Sr2ZnO2I2, S(O) in a sheet, substituted fraction x = 1/8 by r2SCAN → electron affinity 3.5 eV
KMoPO5Cl (space group P4/nmm), (100) surface, 12.9 Å film by PBEsol → electron affinity 4.6 eV